{"compound": "scandium tantalate", "space_group": "P2_1", "method": "rev-vdW-DF2", "remark": "doubtful", "reciprocal of the direction-averaged inverse hole effective mass [m₀]": 2.892}